Simulation summary

Sm₂O₂S(0001) on monoclinic BiVO₄(111̄)
functional: r2SCAN+rVV10
interface separation energy: 0.716 J/m2
shortest nearest-neighbor distance across the interface: 2.17 Å
interface dipole potential: -0.0253 eV

P6/mmm HfB2(0001) on F-43m HoAuSn(110)
functional: r2SCAN+rVV10
remark: this method failed a lab check: work of separation
interface separation energy: 3.31 J/m2

F-43m InAs(110) on Fm-3m MgO(100), fit 2
functional: r2SCAN+rVV10
interface separation energy: 0.287 J/m2
shortest nearest-neighbor distance across the interface: 3.15 Å
interface dipole potential: 0.217 eV

YAg(100) on In₄Se₃(100)
functional: r2SCAN+rVV10
remark: this method failed a lab check: work of separation
interface separation energy: 2.73 J/m2